At the r²SCAN level, CoNiIn3 intermetallic in No. 21 shows a bulk modulus K of 94 GPa.

According to r²SCAN, Co6Al19 intermetallic in No. 12 has a bulk modulus K of 129 GPa.

At the r²SCAN level, Li3B4O6N in R3 shows a bulk modulus K of 202 GPa.

At the r²SCAN level, Co2IrSb in I-4m2 shows a bulk modulus K of 204 GPa.

At the r2SCAN+U level, the lithium iron oxide Li5Fe3O8 in No. 5 shows a bulk modulus K of 112 GPa.

At the r²SCAN level, LaAl4 intermetallic in No. 139 shows a bulk modulus K of 73 GPa.

At the r²SCAN level, Hf2Ti3Co2Pd13 intermetallic in No. 123 shows a bulk modulus K of 191 GPa.

At the r²SCAN level, the titanium tantalum nitride TiTa3N4 in No. 221 shows a bulk modulus K of 341 GPa.

According to r²SCAN, NaBaInTeO6 in No. 188 has a bulk modulus K of 105 GPa.

At the r²SCAN level, the magnesium chromium nitride MgCrN2 in No. 166 shows a bulk modulus K of 210 GPa.

Experimentally, ZrO2 (Pbca) has a bulk modulus of 220 GPa (orthorhombic-I, powder, isothermal, high-pressure phase, extrapolated to zero pressure, K' assumed 5, diamond anvil cell XRD). According to r²SCAN, antipolar orthorhombic zirconium(IV) oxide has a bulk modulus K of 225 GPa.

At the r2SCAN+U level, ZnFe4SiO8 in Imm2 shows a bulk modulus K of 180 GPa.